Computed values

Q: What does vdW-DF2 give for BiAsTe (#62)?
A: The theoretical band gap is 0.30 eV.

Task: estimate the SevenNet-l3i5 (machine-learned potential) result for Ti2Co3Cu2 (#160) (remark: without LO-TO splitting).
Answer: top optical phonon 294 cm-1

Task: estimate the LDA result for TiIn2AlO6 (#146).
Answer: net moment 0.08 μB/atom

Task: estimate the GGA-PBEsol result for Mg2Zn3SSe4 (#160) (+1.5% (10-10) biaxial strain).
Answer: theoretical smallest direct gap 1.374 eV

Task: estimate the rVV10 result for C6H6Br2N2O (#2) (remark: without LO-TO splitting).
Answer: top optical phonon 3450 cm-1

Task: estimate the r2SCAN+D3(BJ) result for Zr4SnS10 (#12).
Answer: hole mass (harmonic mean over directions) 0.863 m_e

Q: What does r²SCAN give for Hf3Fe (#63) ((001) plane strained biaxially by +3%, remaining dimensions unchanged)?
A: The mean distance to the nearest neighbour is 2.592 Å, the shortest distance from Hf to its first shell of neighbours is 2.577 Å and the longest distance from Hf to its first shell of neighbours is 2.637 Å.

Q: What does HSE give for cinnabar cadmium(II) telluride (#152) ([11-20], [0001] shear strain component = +3.6%)?
A: The theoretical smallest direct gap is 0.905 eV and the median energy of the optical transitions is 4.064 eV.
In experiments on unstrained CdTe (F-43m), the band gap is 1.45 eV (bulk).

Task: estimate the r²SCAN result for VP4 (C2/c) (+1.5% biaxial strain in the (100) plane).
Answer: density of states within about 0.2 eV of the Fermi level 0.478 states/eV per atom, energy relative to the unstrained cell 5.142 meV/atom and mean in-plane stress, positive in tension 3.417 GPa

Task: estimate the r²SCAN result for Cs2Rh2NiS4 (#67) (-2.4% (001) biaxial strain).
Answer: volume 24.5 Å³/atom

Q: What does r²SCAN give for In3Ga4N6As (#8)?
A: The volume is 14.5 Å³/atom.

Task: estimate the GGA-PBEsol result for Pd2AgCu3 (#70).
Answer: bulk modulus 169 GPa

Q: What does GGA-PBEsol give for Hf2Sn (I4/mcm) (remark: doubtful)?
A: The density of states within about 0.2 eV of the Fermi level is 0.343 states/eV per atom.

Q: What does LDA give for NaMnAs (P4/nmm) (at 4.5 GPa)?
A: The theoretical band gap is 0.00 eV.

Q: What does HSE give for In2HfBr2I4 (#12) (-3% (100) biaxial strain) (remark: doubtful)?
A: The mean electron mass is 0.98 m_e.

Q: What does HSE give for TiMo3S2Te6 (#156) (remark: doubtful: it includes the strain energy of another functional's geometry)?
A: The energy of formation is -0.49 eV/atom.

Q: What does HSE give for Ba4ZnO5 (I4)?
A: The energy of formation is -2.26 eV/atom.

Q: What does evGW0@r2SCAN give for CrAl (#227) ((110) plane strained biaxially by +3%, remaining dimensions unchanged)?
A: The theoretical band gap is 0.82 eV.

Task: estimate the PET-OMAD-S (machine-learned potential) result for Tl2SnSe3 (#2).
Answer: bulk modulus 19 GPa

Task: estimate the r2SCAN+rVV10 result for bismuth triselenide (Bi2Se3) (#159) (remark: doubtful).
Answer: hole mass (harmonic mean over directions) 0.539 m_e
When Bi2Se3 (R-3m) is measured, the hole mass is 0.12 m_e.

Q: What does HSE06+BSE give for krypton (Kr) (#194) (external pressure of 8 GPa)?
A: The refractive index at 589 nm with excitons is 1.762.
In experiments on Kr (solid, Fm-3m) at ambient pressure, the refractive index is 1.346 (at 546.1 nm, solid at the triple point).

Q: What does SOGGA give for barium ruthenium trioxide (BaRuO3) (#186) (+1.5% (10-10) biaxial strain)?
A: The theoretical band gap is 0.00 eV.

Task: estimate the r²SCAN result for YCoIn (C2/m).
Answer: bulk modulus 81 GPa

Task: estimate the GGA-PBEsol result for CaMgCo4 (#216).
Answer: volume 13.9 Å³/atom

Task: estimate the rev-vdW-DF2 result for CdSn3O4 (#99).
Answer: energy of formation -1.26 eV/atom

Q: What does HSE give for Au4AgSn (#65) (remark: doubtful: the k-mesh, or the interpolation on it, may be too coarse)?
A: The density of states within about 0.2 eV of the Fermi level is 0.222 states/eV per atom.

Task: estimate the HLE17 result for 3R-molybdenum(IV) selenide (#160) (-1% [0001] uniaxial strain).
Answer: hole mass (harmonic mean over directions) 1.077 m_e
Measurements on MoSe2 (phase not stated) find a hole mass of 0.75 m_e (monolayer, spin-resolved, heavier of two spin-split valence bands).

Task: estimate the r²SCAN result for indium sulphide (In2S3) (#9).
Answer: mean electron mass 0.24 m_e

Q: What does r²SCAN give for Ir12Co2Ni (#87) (+1.6% (001) biaxial strain)?
A: The net moment is 0.41 μB/atom.

Task: estimate the GW (G₀W₀@PBEsol) result for SnGe2Si3N8 (#9).
Answer: theoretical smallest direct gap 4.324 eV

Task: estimate the SevenNet-l3i5 (machine-learned potential) result for Co6NiTa2Si2 (P3m1).
Answer: bulk modulus 216 GPa

Task: estimate the MACE-MPA-0 (machine-learned potential) result for Cu3Ga (#225) (same cell size and shape as Co3Ga).
Answer: elastic constant C11 190.8 GPa, elastic constant C12 196.8 GPa and elastic constant C44 122.2 GPa